First-principles data

Formula  Functional  Interface separation energy [J/m²]  Smallest cross-interface atomic separation [Å]  Work function difference (film minus the substrate) [eV]
413 MAX phase AlTi$_4$N$_3$(0001) covered by hexagonal Hf$_3$Al$_3$C$_5$(0001)  r²SCAN+rVV10  3.43  2.67  -2.04